Simulation summary

crystalline IrPt in contact with amorphous ZrO2, interfacial oxygen 2 nm⁻² by r²SCAN (remark: a learned potential made the glass) → work function of the separated electrode 5.992 eV, unrelaxed W_sep 1.723 J m-2
crystalline Cu in contact with amorphous HfSiO4, interfacial oxygen 7 nm⁻² by r²SCAN (remark: a learned potential made the glass) → work function of the separated electrode 5.335 eV, unrelaxed W_sep 1.756 J m-2
largely disordered PbTa in contact with amorphous ZrO2, interfacial oxygen 7 nm⁻² by r²SCAN (remark: a learned potential made the glass) → work function of the separated electrode 4.798 eV
largely disordered AgPb in contact with amorphous ZrO2 by r²SCAN (remark: a learned potential made the glass) → work function of the separated electrode 3.920 eV, unrelaxed W_sep 0.329 J m-2
Zr3Lu in contact with amorphous HfO2 by r²SCAN (remark: a learned potential made the glass) → work function of the separated electrode 3.182 eV, unrelaxed W_sep 4.075 J m-2
largely disordered HfPt in contact with amorphous HfSiO4, interfacial oxygen 2 nm⁻² by r²SCAN (remark: a learned potential made the glass) → work function of the separated electrode 3.733 eV, unrelaxed W_sep 2.797 J m-2
crystalline Os in contact with amorphous HfO2 by r²SCAN (remark: a learned potential made the glass) → work function of the separated electrode 5.292 eV, unrelaxed W_sep 1.372 J m-2
Mo3Ru in contact with amorphous Al2O3 by r²SCAN (remark: a learned potential made the glass) → work function of the separated electrode 4.017 eV, unrelaxed W_sep 2.368 J m-2